First-principles data

Formula & System & Method & Remark & Result \\
\hline
unmodified molybdenum (110) & ordered monolayer of the carboxylic acid C9H18O2 (R-COOH → RCOO* + ½ H2, R = octyl), areal density 3.58 nm⁻², 1-molecule supercell & BEEF-vdW on rev-vdW-DF2 geometries & not checked against measurements; a carboxylate has bent over, and binds through its carbon too & reaction energy per molecule (from the uncoated surface and the gas, negative if favourable) -2.31 eV \\
unmodified ruthenium (0001) & ordered monolayer of the phosphonic acid C4H11O3P (R-PO(OH)2 → RPO3* + H2, R = butyl), areal density 4.54 nm⁻², 2-molecule supercell & BEEF-vdW on rev-vdW-DF2 geometries & not checked against measurements & reaction energy per molecule (from the uncoated surface and the gas, negative if favourable) -1.56 eV; work function of the uncoated surface 5.23 eV \\
unmodified copper (111) & ordered monolayer of the phosphonic acid C10H6F17O3P (R-PO(OH)2 → RPO3H* + ½ H2, R = 1H,1H,2H,2H-perfluorodecyl), areal density 3.64 nm⁻², 2-molecule supercell & optB88-vdW on rev-vdW-DF2 geometries & not checked against measurements & reaction energy per molecule (from the uncoated surface and the gas, negative if favourable) -2.59 eV \\
bare (0001) surface of α-Al$_{2}$O$_{3}$ & ordered monolayer of the amine C4H11N (R-NH2 → RNH2*, R = butyl), areal density 2.56 nm⁻², 1-molecule supercell & optB88-vdW on rev-vdW-DF2 geometries & not checked against measurements & reaction energy per molecule (from the uncoated surface and the gas, negative if favourable) -2.42 eV \\
adsorbate-free Cu$_{2}$O(111) & ordered monolayer of the thiol C11H22S (R-SH → RS* + H*, R = undec-10-enyl, H* on a surface anion), areal density 4.84 nm⁻², 3-molecule supercell & r2SCAN+rVV10 on rev-vdW-DF2 geometries & not checked against measurements; a non-stoichiometric surface may be more stable; the molecules pull a cation off the surface, and may etch it & reaction energy per molecule (from the uncoated surface and the gas, negative if favourable) -2.57 eV \\
adsorbate-free TiN(100) & ordered monolayer of the carboxylic acid C11H5F17O2 (R-COOH → RCOO* + ½ H2, R = 1H,1H,2H,2H-perfluorodecyl), areal density 3.2 nm⁻², 2-molecule supercell & BEEF-vdW on rev-vdW-DF2 geometries & not checked against measurements & reaction energy per molecule (from the uncoated surface and the gas, negative if favourable) -2.90 eV; work function of the uncoated surface 3.14 eV \\
clean monoclinic HfO$_{2}$($\bar{1}$11) & ordered monolayer of the amine C12H27N (R-NH2 → RNH2*, R = dodecyl), areal density 4.58 nm⁻², 2-molecule supercell & optB88-vdW on rev-vdW-DF2 geometries & not checked against measurements & reaction energy per molecule (from the uncoated surface and the gas, negative if favourable) -2.40 eV \\
unmodified silver (111) & ordered monolayer of the carboxylic acid C13H26O2 (R-COOH → RCOO* + ½ H2, R = dodecyl), areal density 3.97 nm⁻², 2-molecule supercell & r2SCAN+rVV10 on rev-vdW-DF2 geometries & not checked against measurements & reaction energy per molecule (from the uncoated surface and the gas, negative if favourable) -1.39 eV; work function of the uncoated surface 4.55 eV \\
bare W(110) & ordered monolayer of the thiol C2H6S (R-SH → RS* + ½ H2, R = ethyl), 4.72 molecules per nm², 1 per cell & optB88-vdW on rev-vdW-DF2 geometries & not checked against measurements & reaction energy per molecule (from the uncoated surface and the gas, negative if favourable) -2.47 eV \\
(101)-oriented α-cristobalite SiO$_{2}$ with 4.9 × 10¹⁴ single ≡Si-OH groups per cm² & ordered monolayer of the aminosilane C8H21NSi (O-H* + R-SiMe2(NMe2) → O-SiMe2R* + HNMe2, R = butyl), areal density 2.45 nm⁻², 2-molecule supercell & BEEF-vdW on rev-vdW-DF2 geometries & not checked against measurements & reaction energy per molecule (from the uncoated surface and the gas, negative if favourable) -1.07 eV \\
bare (101) surface of anatase TiO$_{2}$ & ordered monolayer of the phosphonic acid C18H39O3P (R-PO(OH)2 → RPO3H* + H*, R = octadecyl, H* on a surface anion), areal density 3.45 nm⁻², 2-molecule supercell & BEEF-vdW on rev-vdW-DF2 geometries & not checked against measurements & reaction energy per molecule (from the uncoated surface and the gas, negative if favourable) -2.86 eV \\
unmodified cobalt (0001) & ordered monolayer of the carboxylic acid C9H18O2 (R-COOH → RCOO* + ½ H2, R = octyl), areal density 3.81 nm⁻², 1-molecule supercell & optB88-vdW on rev-vdW-DF2 geometries & not checked against measurements & reaction energy per molecule (from the uncoated surface and the gas, negative if favourable) -2.00 eV \\
unmodified tantalum (110) & ordered monolayer of the carboxylic acid C13H26O2 (R-COOH → RCOO* + ½ H2, R = dodecyl), areal density 4.35 nm⁻², 1-molecule supercell & optB88-vdW on rev-vdW-DF2 geometries & not checked against measurements; a carboxylate has bent over, and binds through its carbon too & reaction energy per molecule (from the uncoated surface and the gas, negative if favourable) -4.57 eV \\
(2×1) phase of H on Si(100) with all dimers doubly occupied (one H per dimer atom) & ordered monolayer of the alkene C8H7F9 (Si-H* + R-CH=CH2 → Si-CH2CH2R*, R = 1H,1H,2H,2H-perfluorohexyl), areal density 2.26 nm⁻², 2-molecule supercell & r2SCAN+rVV10 on rev-vdW-DF2 geometries & not checked against measurements & reaction energy per molecule (from the uncoated surface and the gas, negative if favourable) -2.01 eV \\
clean monoclinic WO$_{3}$(001) & ordered monolayer of the amine C12H27N (R-NH2 → RNH2*, R = dodecyl), areal density 1.84 nm⁻², 1-molecule supercell & r2SCAN+rVV10 on rev-vdW-DF2 geometries & not checked against measurements & reaction energy per molecule (from the uncoated surface and the gas, negative if favourable) -2.50 eV \\